Calculated properties

formula & space group & functional & result \\
\hline
NiZnSi₂O₆ & #15 & r²SCAN+U & net magnetization 0.00 μB per atom \\
ordered GeSe₀.₂S₀.₈ & #14 & r²SCAN+rVV10 & shear modulus G 23 GPa; elastic modulus 54 GPa \\